Simulation summary

SrMgAl2Si2 (space group P-3m1) was studied in HSE06 (remark: doubtful: it includes the strain energy of another functional's geometry), where its SrMgSi4–SrMgAl4 mixing energy (P6/mmm endmembers as reference) equals -128.0 meV per atom.